Simulation summary

Ca3Mg2Ni13 in R-3m
functional: r2SCAN
electron occupation of the 3d subshell per nickel atom: 8.9
occupied Ni 3d band centre relative to EF: -1.82 eV